| Crystal | Space group | System | Theory | E$_{f}$ [eV/atom] |
|---|---|---|---|---|
| CuBeBSe$_{3}$ | C222 | without spin polarization | HSE06 hybrid DFT | -0.40 |
| BaRh$_{6}$B$_{4}$ | P6/mmm | without spin polarization | r2SCAN meta-GGA | -0.43 |